Computed values

PBEsol ΔSCF on r2SCAN+rVV10 geometries predicts that an F atom (bonded to 2 Ta of the surface) of reacted NF3 (split into N (on Ta) and 3 × F (on Ta)) on bare Ta(110) surface (areal coverage of 0.81 per square nanometer) (remark: not checked against measurements; other products may be lower) has a core-level F 1s binding-energy shift (relative to F bonded to N in gaseous NF3, after adding the adsorbate-free surface's work function) of -5.07 eV.

r2SCAN ΔSCF on r2SCAN+rVV10 geometries gives an F atom (in C2F3O2; bonded to C; one of 3 alike) of reacted CF3COOH (split into C2F3O2 (on Zr) and H (on O)) on clean m-ZrO2(-111) (areal coverage of 0.75 per square nanometer) (remark: not checked against measurements; other products may be lower) a core-level F 1s binding-energy shift (relative to F bonded to C in gaseous CF3COOH) of -1.55 eV, an initial-state part of the F 1s shift (relative to F bonded to C in gaseous CF3COOH) of -0.47 eV and a final-state (screening) part of the F 1s shift (relative to F bonded to C in gaseous CF3COOH) of -1.08 eV.

HSE06 ΔSCF on r2SCAN geometries gives the As–F complex (As(Si)–F(C)) in 4H-carborundum (4H polytype, charge +2, on the C site with 4 Si at 1.89 Å and the Si site with 4 C at 1.89 to 1.90 Å, atom: F with 2 Si at 1.83 to 1.84 Å, part of the defect) (remark: such values missed their lab check, which had only other elements) a core-level F 1s binding-energy shift (relative to F on C's site at charge +1) of 0.37 eV.

r2SCAN ΔSCF on r2SCAN+rVV10 geometries gives an F atom (bonded to C, and to Hf of the surface) of intact adsorbed hexafluoroacetylacetone (enol) on F-terminated monoclinic HfO2(001) (7.6 bridging F/nm²) (areal coverage of 0.95 per square nanometer) (remark: not checked against measurements; one of several forms of this termination; the surface is metastable, as it has a lower form; at best metastable, as a reacted form is lower) a core-level F 1s binding-energy shift (relative to F bonded to C in gaseous Hhfac, a mean over 3 such atoms) of -0.49 eV, an initial-state part of the F 1s shift (relative to F bonded to C in gaseous Hhfac, a mean over 3 such atoms) of 1.09 eV and a final-state (screening) part of the F 1s shift (relative to F bonded to C in gaseous Hhfac, a mean over 3 such atoms) of -1.58 eV.